DFT results

Hf2Zr2SSe7 in P3m1, substitutional tellurium on the selenium site (site 2 of 7), substitution level 1/28; optB88-vdW (remark: doubtful: it includes the strain energy of another functional's geometry); substitution energy: 0.8 eV
h-GaTe, substitutional iron on the tellurium site, substitution level 1/16; PET-OMat-S+D3(BJ) (machine-learned potential); substitution energy: 3.3 eV
Sc2Rh4Pt2B in I4/mmm, substitutional carbon on the boron site, substitution level 1/4; PBEsol; substitution energy: 1.2 eV
AuSb2S2 in P-1, substitutional zinc on the gold site, substitution level 1/6; r²SCAN+rVV10; substitution energy: 0.3 eV
zincblende ZnO, substitutional nickel on the zinc site, substitution level 1/27; WC (remark: doubtful: it includes the strain energy of another functional's geometry); substitution energy: 2.4 eV
La3SnO2 in I4/mmm, substitutional hydrogen on the oxygen site, substitution level 1/10; PBEsol; substitution energy: 5.3 eV
Fe3Al in P4/mmm, Ru substituting for Fe (next to 2 Al and 12 Fe), 1 in 24; SevenNet-0 (machine-learned potential) (remark: doubtful: it relaxed to a cell whose proportions differ from the given one's by over 8%); substitution energy: -0.8 eV
SrLa2InN in P2/m, substitutional lead on the indium site, substitution level 1/6; HSE06; substitution energy: -0.8 eV
Pt in Fm-3m, Pb substituting for Pt, 1 in 27; AM05 (remark: doubtful: it includes the strain energy of another functional's geometry); substitution energy: 0.4 eV
Nb2CoSi2 in C2/m, substitutional iron on the cobalt site, substitution level 1/6; PET-OMat-S (machine-learned potential); substitution energy: 0.3 eV
Hf2Ti2GeSi7 in C2, substitutional aluminum on the germanium site, substitution level 1/4; HSE06; substitution energy: 0.2 eV
CaSc2Pt3 in P4/mmm, substitutional strontium on the calcium site, substitution level 1/4; r²SCAN+SOC (remark: doubtful: it includes the strain energy of another functional's geometry); substitution energy: 0.5 eV
CuPS3 in P4_2/mnm, substitutional tin on the phosphorus site, substitution level 1/8; PBEsol; substitution energy: 0.2 eV
MgAg2InF7 in Imma, Cd substituting for In, 1 in 4; r²SCAN+D3(BJ)-ATM; substitution energy: 2.5 eV
WSTe in F-43m, substitutional chlorine on the sulfur site, substitution level 1/16; HSE06 (remark: doubtful: the cells may differ in a second way, such as a distortion that only some of them made, so their differences needn't come from the stated change); substitution energy: 0.2 eV
Sn3Ge5Se2Te6 in Cm, substitutional iodine on the tellurium site (site 1 of 6), substitution level 1/18; r2SCAN; substitution energy: 0.5 eV
NaBC in P6_3/mmc, substitutional germanium on the boron site, substitution level 1/18; HSE06 (remark: doubtful: it includes the strain energy of another functional's geometry); substitution energy: 3.5 eV
triclinic CaGe2O5, substitutional arsenic on the germanium site (site 3 of 3), substitution level 1/8; SevenNet-l3i5 (machine-learned potential); substitution energy: 1.9 eV
Ca3Mg2Cu2As4 in P-3m1, Bi substituting for Ca (9-fold site), 1 in 9; LDA (remark: doubtful: it includes the strain energy of another functional's geometry); substitution energy: 3.9 eV
Li2PbF6 in R3, substitutional magnesium on the lithium site (site 1 of 2), substitution level 1/8; HSE06 (remark: doubtful: it includes the strain energy of another functional's geometry); substitution energy: -1.5 eV
BiInS3 in Pnma, substitutional cadmium on the bismuth site, substitution level 1/8; HSE06 (remark: doubtful: it includes the strain energy of another functional's geometry); substitution energy: 1.4 eV
Hf3ZrSe3Te5 in P3m1, substitutional chlorine on the tellurium site (site 1 of 5), substitution level 1/20; r2SCAN (remark: doubtful: it includes the strain energy of another functional's geometry); substitution energy: -1.1 eV
CoCuAl in F-43m, substitutional platinum on the copper site, substitution level 1/8; rMS-RPBEl (remark: doubtful: it includes the strain energy of another functional's geometry); substitution energy: -3.0 eV
BaCrS2 in P4/nmm, substitutional iron on the chromium site, substitution level 1/8; PBEsol; substitution energy: 0.5 eV
HfWRuC in P-6m2, substitutional rhenium on the tungsten site, substitution level 1/8; WC (remark: doubtful: it includes the strain energy of another functional's geometry); substitution energy: 0.4 eV
BaBi2O6 in P-31m, substitutional sulfur on the oxygen site, substitution level 1/18; MACE-MPA-0 (machine-learned potential); substitution energy: 1.7 eV
Mg2IrZn2 in C2/c, In substituting for Zn, 1 in 12; LDA (remark: doubtful: it includes the strain energy of another functional's geometry); substitution energy: 0.4 eV
alpha-Zn3V2O8, substitutional germanium on the vanadium site, substitution level 1/4; PBEsol; substitution energy: 4.5 eV
cubic Laves phase TiCr2, substitutional copper on the chromium site, substitution level 1/16; LDA (remark: doubtful: it includes the strain energy of another functional's geometry); substitution energy: 1.0 eV
Ti4Fe3Pd in P4/mmm, substitutional aluminum on the iron site (site 1 of 3), substitution level 1/12; PBEsol; substitution energy: 0.4 eV
BaSrPt in F-43m, substitutional palladium on the platinum site, substitution level 1/8; PBEsol; substitution energy: 0.6 eV
Ge7Si7C2 in P1, O substituting for C (next to 4 Si), 1 in 4; BEEF-vdW (remark: doubtful: it includes the strain energy of another functional's geometry); substitution energy: -3.5 eV